Crystal  Space group  Theory  ΔH_f [eV per atom]
CuAl2Se3Br2  P-3m1  r2SCAN+rVV10  -0.9
H2 I1 K1 S1  Pmma  rev-vdW-DF2  -0.7